Calculated properties

crystal & symmetry & system & functional & remark & γ$_{surf}$ [J/m^2] \\
\hline
Cd$_{4}$HgSe$_{5}$ & R3m, No. 160 & (11$\bar{2}$3)-oriented surface & r2SCAN+rVV10 & - & 0.5 \\
MnPd2As & Fm-3m & (111) surface & r²SCAN & perhaps lowered by a distortion & 1.0 \\